Simulation summary

| Crystal | Space group | Functional | Remark | Formation energy per atom [eV/atom] |
|---|---|---|---|---|
| calcium indium aluminum selenide CaInAlSe4 | #82 | DFT-r2SCAN | - | -1.2 |
| lithium iridium telluride LiIrTe2 | #194 | SCAN | doubtful: it includes the strain energy of another functional's geometry | -0.5 |
| sodium zinc antimonide NaZnSb | #194 | DFT (LDA) | doubtful: it includes the strain energy of another functional's geometry | -0.3 |
| K2RbNbO4 | I-4 | DFT-PBEsol | - | -2.2 |
| NbMoAgAl5 | Pmm2 | DFT (LDA) | doubtful: it includes the strain energy of another functional's geometry | -0.3 |
| PdPtAgAl intermetallic | #139 | DFT-PBEsol | - | -0.6 |
| AlGa2P2Sb | #119 | DFT-PBEsol | - | -0.3 |
| Ga6NP4As | #156 | LAK | doubtful: the cell isn't fully relaxed | -0.4 |